Simulation summary

Calculations on SrMgPt2Sn (I-4m2) with DFT-PBEsol yield an elastic constant C33 of 148.9 GPa, an elastic constant C44 of 29.83 GPa, a Poisson's ratio (Hill average) of 0.363, a longitudinal speed of sound in a polycrystal of 3.679 km/s, a transverse speed of sound in a polycrystal of 1.704 km/s and an elastic Debye temperature of 204.4 K. Calculations on Hf3Co2Au3 (P-62m) with DFT-PBEsol yield an elastic constant C33 of 227.3 GPa, an elastic constant C44 of 71.21 GPa, a Poisson's ratio (Hill average) of 0.316, a longitudinal speed of sound in a polycrystal of 4.158 km/s, a transverse speed of sound in a polycrystal of 2.159 km/s and an elastic Debye temperature of 282.7 K. With HSE12, we obtain for Hf3GaN2 (P63/mmc) an elastic constant C33 of 332.8 GPa, an elastic constant C44 of 149.0 GPa and a Poisson's ratio (Hill average) of 0.213. With DFT-PBEsol, we obtain for Ta6VFe (I4/mmm) an elastic constant C33 of 310.4 GPa, an elastic constant C44 of 58.03 GPa, a Poisson's ratio (Hill average) of 0.364, a longitudinal speed of sound in a polycrystal of 4.415 km/s, a transverse speed of sound in a polycrystal of 2.040 km/s and an elastic Debye temperature of 271.2 K. With DFT-PBEsol, we obtain for WNi3Zn2 (P4/mmm) an elastic constant C33 of 238.7 GPa, an elastic constant C44 of 134.8 GPa, a Poisson's ratio (Hill average) of 0.301, a longitudinal speed of sound in a polycrystal of 5.330 km/s, a transverse speed of sound in a polycrystal of 2.843 km/s and an elastic Debye temperature of 413.2 K. Calculations on MgNi2AuN (P4/mmm) with DFT-PBEsol yield an elastic constant C33 of 248.5 GPa, an elastic constant C44 of 45.96 GPa and a Poisson's ratio (Hill average) of 0.346. Calculations on MgBeSn2P4 (I-4) with DFT-r2SCAN yield an elastic constant C33 of 113.8 GPa, an elastic constant C44 of 51.38 GPa, a Poisson's ratio (Hill average) of 0.264, a longitudinal speed of sound in a polycrystal of 5.798 km/s, a transverse speed of sound in a polycrystal of 3.284 km/s and an elastic Debye temperature of 386.3 K. With DFT-PBEsol, we obtain for AgCd2AlS4 (I-42m) an elastic constant C33 of 79.18 GPa, an elastic constant C44 of 26.64 GPa, a Poisson's ratio (Hill average) of 0.368, a longitudinal speed of sound in a polycrystal of 4.551 km/s, a transverse speed of sound in a polycrystal of 2.079 km/s and an elastic Debye temperature of 246.6 K. Calculations on Ti4VN4 (I4/m) with DFT-PBEsol yield an elastic constant C33 of 542.2 GPa, an elastic constant C44 of 141.4 GPa, a Poisson's ratio (Hill average) of 0.235, a longitudinal speed of sound in a polycrystal of 9.280 km/s, a transverse speed of sound in a polycrystal of 5.459 km/s and an elastic Debye temperature of 836.6 K. Calculations on HfTaNb2C4 (R3m) with DFT-PBEsol yield an elastic constant C33 of 555.0 GPa, an elastic constant C44 of 251.6 GPa, a Poisson's ratio (Hill average) of 0.210, a longitudinal speed of sound in a polycrystal of 7.428 km/s, a transverse speed of sound in a polycrystal of 4.498 km/s and an elastic Debye temperature of 660.2 K. Calculations on Rh2NiGa3 (P4/mmm) with DFT-PBEsol yield an elastic constant C33 of 213.2 GPa, an elastic constant C44 of 84.35 GPa, a Poisson's ratio (Hill average) of 0.392, a longitudinal speed of sound in a polycrystal of 5.025 km/s, a transverse speed of sound in a polycrystal of 2.117 km/s and an elastic Debye temperature of 303.6 K. With DFT-PBEsol, we obtain for CsRb2Ag3Sb2 (R-3m) an elastic constant C33 of 34.70 GPa, an elastic constant C44 of 12.10 GPa, a highest zone-centre vibration of the computed cell of 202.5 cm⁻¹, a Poisson's ratio (Hill average) of 0.283, a longitudinal speed of sound in a polycrystal of 2.457 km/s and a transverse speed of sound in a polycrystal of 1.351 km/s. Calculations on W6Ni7 (R-3m) with DFT-PBEsol yield an elastic constant C33 of 527.6 GPa, an elastic constant C44 of 109.3 GPa, a Poisson's ratio (Hill average) of 0.328, a longitudinal speed of sound in a polycrystal of 5.420 km/s, a transverse speed of sound in a polycrystal of 2.743 km/s and an elastic Debye temperature of 393.7 K. Calculations on TaIrCo (P63/mmc) with DFT-HSE06 yield an elastic constant C33 of 578.9 GPa, an elastic constant C44 of 128.6 GPa and a Poisson's ratio (Hill average) of 0.292. Calculations on Cs2TaBr6 (P-3m1) with WC yield an elastic constant C33 of 20.63 GPa, an elastic constant C44 of 3.61 GPa, a Poisson's ratio (Hill average) of 0.279, a longitudinal speed of sound in a polycrystal of 2.088 km/s, a transverse speed of sound in a polycrystal of 1.157 km/s and an elastic Debye temperature of 119.9 K. With DFT-HSE06, we obtain for Ni2AgAl3 (P4/mmm) an elastic constant C33 of 144.4 GPa, an elastic constant C44 of 77.71 GPa, a Poisson's ratio (Hill average) of 0.311, a longitudinal speed of sound in a polycrystal of 5.747 km/s, a transverse speed of sound in a polycrystal of 3.007 km/s and an elastic Debye temperature of 422.6 K.